According to r2SCAN meta-GGA, Tc on Hf's site in monoclinic HfO2 (P21/c) (net spin 2 μB at charge +1 and 3 μB at charge 0) (remark: such values missed their lab check) has an emission width at 0 K (electron capture at charge +1) of 0.57 eV.

According to HSE06 hybrid DFT, Si-site Cu in 4H-SiC (on the hexagonal site of Si, net spin 1 μB at charge -2 and 0 μB at charge -3) (remark: such values missed their lab check) has an emission width at 0 K (hole capture at charge -3) of 0.36 eV.

According to HSE06 hybrid DFT, Au on a lattice site next to interstitial H in Si (net spin 1 μB at charge +1 and 2 μB at charge 0) (remark: the spin is unsure; such values missed their lab check) has an emission width at 0 K (electron capture at charge +1) of 0.11 eV and an emission width at 0 K (hole capture at charge 0) of 0.10 eV.

According to DD-r2SCAN, Si-site Os in β-Si3N4 (net spin 1 μB at charge +1 and 0 μB at charge 0) (remark: such values missed their lab check) has an emission width at 0 K (electron capture at charge +1) of 0.51 eV and an emission width at 0 K (hole capture at charge 0) of 0.49 eV.

At the DD-r2SCAN level, Ga-site Mn next to a Ga vacancy in GaN (net spin 3 μB at charge -2 and 4 μB at charge -3) (remark: such values missed their lab check) shows an emission width at 0 K (hole capture at charge -3) of 0.38 eV.

According to r2SCAN meta-GGA, Zr-site Rh in m-ZrO2 (net spin 0 μB at charge -1 and 1 μB at charge -2) (remark: one charge is never the lowest (negative U); the host also self-traps holes; such values missed their lab check) has an emission width at 0 K (hole capture at charge -2) of 0.53 eV.

According to r2SCAN meta-GGA, Si-site Pb in quartz (SiO2) (P3_221, #154) (net spin 0 μB at charge 0 and 1 μB at charge -1) (remark: such values missed their lab check) has an emission width at 0 K (electron capture at charge 0) of 0.52 eV and an emission width at 0 K (hole capture at charge -1) of 0.57 eV.

At the r2SCAN meta-GGA level, a Ga self-interstitial in beta-Ga2O3 (C2/m, #12) (net spin 0 μB at charge +3 and 1 μB at charge +2) (remark: one charge is never the lowest (negative U); the host also self-traps holes; such values missed their lab check) shows an emission width at 0 K (hole capture at charge +2) of 0.60 eV.